With r2SCAN+rVV10, we obtain for FeVTe3 (P21/m) an energy of formation of -0.3 eV/atom.
With r2SCAN+rVV10, we obtain for KCdSb (P63/mmc) a net moment of 0.0 μB/atom.
With r²SCAN, we obtain for CrMoO3 (R3c) a largest atomic moment of 2.20 μB, a magnetisation of 0.00 T and a lead of parallel spins over the best other order of -176 meV per magnetic atom.
Calculations on Tm4AuN3 (P63/mmc) with r²SCAN (remark: 4f moments left out) yield a net moment of 0.1 μB/atom.
Calculations on Pb2GeSiO6 (Pmn21) with r²SCAN yield an energy of formation of -2.0 eV/atom.
Calculations on CaMnCl4 (I41/a) with r2SCAN+U yield a spin polarisation of a current along its best direction of 0.0 %, a largest altermagnetic splitting of 0.00 eV and a mean altermagnetic splitting of 0.000 eV.
Calculations on K2SrMgSb2 (Pmc21) with HSEsol yield a volume of 33 Å³/atom.
With r²SCAN, we obtain for Er2RhPt (P4/mmm) a density of 13.31 g/cm³, an energy above competing phases of 42 meV/atom and a states at Fermi level of 0.45 per eV per atom.
With r²SCAN, we obtain for ZrAuIn (F-43m) a net moment of 0.0 μB/atom.
Calculations on Na2TiO3 (Cmc21) with HSE yield a computed least direct gap of 5.97 eV and a density of 2.67 g/cm³. When Na2TiO3 (phase not stated) is measured, the density is 3.19 g/cm³.
With r2SCAN+rVV10, we obtain for CaBi3O4Cl3 (I4mm) a volume of 18 Å³/atom.
Calculations on Nb2Ru3Si2 (R3m) with r²SCAN yield an energy of formation of -0.6 eV/atom.
Calculations on KSiBO4 (P63) with an optimally tuned hybrid (PBE-based) yield a computed excess of the least direct gap over the band gap, by the optimally tuned hybrid of 0.09 eV, a tuned share of exact exchange at short range of 36.5 % and a spread of the Wannier function that it's tuned on of 1.34 Å².
Calculations on MoNi3 (Pmmn) with r²SCAN yield a density of 9.79 g/cm³, a cohesive energy of 4.95 eV/atom and a states at Fermi level of 0.75 per eV per atom.
Calculations on K2Be2MnS4 (I222) with r²SCAN yield a net moment of 0.0 μB/atom.
With r2SCANh, we obtain for NaSbSe2 (Pc) a computed band gap of 1.3 eV. In the lab, NaSbSe2 (Fm-3m) shows a band gap of 1.3 eV (298 K, approximate).